Simulation summary

| compound | system | theory | remark | result |
|---|---|---|---|---|
| amorphous oxide with a metal composition of In:Ga:Zn = 1:1:2 | Zn atom (bonded to 4 O at 1.87 to 2.08 Å), melt-quench model no. 4, without defects | r2SCAN with semicore states | such values missed their lab check; a learned potential made the glass | ⁶⁷Zn quadrupolar coupling constant C_Q -27.8 MHz |
| non-crystalline InGaZnO4 formed by cooling at 3 kelvin per picosecond | Zn atom (bonded to 5 O at 1.92 to 2.38 Å), melt-quench model no. 3, without defects | HSE06 on r2SCAN geometries | such values missed their lab check; a learned potential made the glass | ⁶⁷Zn quadrupolar coupling constant C_Q -22.8 MHz |
| amorphous oxide with a metal composition of In:Ga:Zn = 4:2:3 | Zn atom (bonded to 4 O; to 5 O without the defect; 3.41 Å from the defect) at an O vacancy (charge +2; the missing O was bonded to 2 In and 1 Zn; nearest metals Zn at 2.0 Å, In at 2.4 Å, In at 2.6 Å, In at 3.1 Å and Zn at 3.1 Å) | r²SCAN | such values missed their lab check; a learned potential made the glass | ⁶⁷Zn quadrupolar coupling constant C_Q 19.0 MHz; EFG tensor asymmetry 0.80 |
| a-In-Zn-O (cation ratio In:Zn = 1:5) | Zn atom (bonded to 4 O; 3.99 Å from the defect) at interstitial H (charge +1; as a hydroxyl; nearest metals Zn at 2.4 Å, Zn at 2.4 Å, Zn at 2.4 Å, Zn at 2.5 Å and Zn at 2.5 Å) | HSE06 on r2SCAN geometries | such values missed their lab check; a learned potential made the glass | ⁶⁷Zn quadrupolar coupling constant C_Q -17.1 MHz |
| amorphous oxide with a metal composition of In:Ga:Zn = 5:1:3 | Zn atom (bonded to 3 O; 3.01 Å from the defect) at interstitial H (charge +1; as a hydroxyl; nearest metals Zn at 2.3 Å, In at 2.6 Å, In at 2.7 Å, In at 2.7 Å and Zn at 3.0 Å) | r²SCAN | such values missed their lab check; a learned potential made the glass | ⁶⁷Zn quadrupolar coupling constant C_Q 54.7 MHz; EFG tensor asymmetry 0.37 |
| amorphous oxide with a metal composition of In:Ga:Zn = 3:1:1 | Zn atom (bonded to 3 O; to 4 O without the defect; 2.06 Å from the defect) at an O vacancy (charge 0; the missing O was bonded to 2 In and 2 Zn; nearest metals In at 1.8 Å, Zn at 2.0 Å, Zn at 2.1 Å, In at 2.4 Å and Zn at 3.2 Å) | LAK on r2SCAN geometries | such values missed their lab check; a learned potential made the glass | ⁶⁷Zn quadrupolar coupling constant C_Q 24.3 MHz |
| amorphous oxide with a metal composition of In:Ga:Zn = 2:1:2 | Zn atom (bonded to 4 O; 3.63 Å from the defect) at an O vacancy (charge +2; the missing O was bonded to 2 In and 1 Zn; nearest metals In at 2.3 Å, In at 2.4 Å, Zn at 2.8 Å, In at 2.8 Å and In at 3.1 Å) | r²SCAN | such values missed their lab check; a learned potential made the glass; the sign means little, as η is near 1 | ⁶⁷Zn quadrupolar coupling constant C_Q 25.4 MHz; EFG tensor asymmetry 0.94 |
| amorphous oxide with a metal composition of In:Ga:Zn = 2:1:1 | Zn atom (bonded to 4 O; 3.01 Å from the defect) at an O vacancy holding one H (charge +1; as H on metal; the missing O was bonded to 1 Ga and 2 Zn; nearest metals Ga at 1.9 Å, Zn at 2.0 Å, Zn at 2.8 Å, Zn at 3.0 Å and Zn at 3.3 Å) | LAK on r2SCAN geometries | such values missed their lab check; a learned potential made the glass | ⁶⁷Zn quadrupolar coupling constant C_Q -19.2 MHz |
| amorphous Ga-Zn oxide (Ga:Zn = 1:1) | Zn atom (bonded to 4 O; 2.62 Å from the defect) at an O vacancy (charge +2; the missing O was bonded to 1 Ga and 3 Zn; nearest metals Ga at 2.5 Å, Zn at 2.6 Å, Zn at 2.7 Å, Zn at 2.8 Å and Ga at 3.6 Å) | HSE06 on r2SCAN geometries | such values missed their lab check; a learned potential made the glass; includes a lasting rearrangement of the glass | ⁶⁷Zn quadrupolar coupling constant C_Q -20.5 MHz |
| amorphous oxide with a metal composition of In:Ga:Zn = 3:1:2 | Zn atom (bonded to 4 O; 2.90 Å from the defect) at interstitial H (charge -1; as H on metal; nearest metals In at 1.7 Å, Ga at 1.9 Å, Zn at 2.9 Å, Ga at 3.0 Å and Ga at 3.2 Å) | r²SCAN | such values missed their lab check; a learned potential made the glass; usually not the lowest form at this charge | ⁶⁷Zn quadrupolar coupling constant C_Q 21.5 MHz; EFG tensor asymmetry 0.56 |
| a-In-Zn-O (cation ratio In:Zn = 1:1) | Zn atom (bonded to 4 O at 1.93 to 2.06 Å), melt-quench model no. 2, without defects | r²SCAN | such values missed their lab check; a learned potential made the glass | ⁶⁷Zn quadrupolar coupling constant C_Q 15.8 MHz; EFG tensor asymmetry 0.70 |
| a-In-Zn-O (cation ratio In:Zn = 1:3) | Zn atom (bonded to 4 O; 2.77 Å from the defect) at interstitial H (charge -1; as H on metal; nearest metals Zn at 1.7 Å, Zn at 1.7 Å, Zn at 2.5 Å, Zn at 2.7 Å and Zn at 2.8 Å) | LAK on r2SCAN geometries | such values missed their lab check; a learned potential made the glass; usually not the lowest form at this charge | ⁶⁷Zn quadrupolar coupling constant C_Q 31.0 MHz |
| amorphous In-Ga-Zn oxide (In:Ga:Zn = 1:1:4) | Zn atom (bonded to 4 O; 3.66 Å from the defect) at an O vacancy holding one H (charge +1; as H on metal; the missing O was bonded to 1 Ga and 2 Zn; nearest metals Zn at 1.9 Å, Ga at 1.9 Å, Zn at 2.3 Å, Zn at 3.5 Å and In at 3.6 Å) | LAK on r2SCAN geometries | such values missed their lab check; a learned potential made the glass | ⁶⁷Zn quadrupolar coupling constant C_Q -12.7 MHz |
| amorphous In-Ga-Zn oxide (In:Ga:Zn = 1:3:6) | Zn atom (bonded to 4 O; 3.54 Å from the defect) at an O vacancy (charge 0; the missing O was bonded to 1 Ga and 3 Zn; nearest metals Zn at 1.5 Å, Zn at 1.6 Å, Zn at 1.9 Å, Ga at 2.6 Å and Zn at 3.1 Å) | HSE06 on r2SCAN geometries | such values missed their lab check; a learned potential made the glass; includes a lasting rearrangement of the glass | ⁶⁷Zn quadrupolar coupling constant C_Q 16.0 MHz |
| amorphous Ga-Zn oxide (Ga:Zn = 1:2) | Zn atom (bonded to 3 O; 2.13 Å from the defect) at an O vacancy (charge +2; the missing O was bonded to 1 Ga and 2 Zn; nearest metals Zn at 2.1 Å, Ga at 2.5 Å, Zn at 2.5 Å, Ga at 2.6 Å and Ga at 3.7 Å) | r²SCAN | such values missed their lab check; a learned potential made the glass | ⁶⁷Zn quadrupolar coupling constant C_Q 54.4 MHz; EFG tensor asymmetry 0.60 |
| amorphous In-Zn oxide (In:Zn = 1:2) | Zn atom (bonded to 4 O; to 5 O without the defect; 2.10 Å from the defect) at an O vacancy (charge 0; the missing O was bonded to 2 In and 2 Zn; nearest metals In at 2.0 Å, Zn at 2.0 Å, Zn at 2.1 Å, In at 2.4 Å and Zn at 3.4 Å) | r²SCAN | such values missed their lab check; a learned potential made the glass; it may ionize in a larger cell | ⁶⁷Zn quadrupolar coupling constant C_Q 28.7 MHz; EFG tensor asymmetry 0.27 |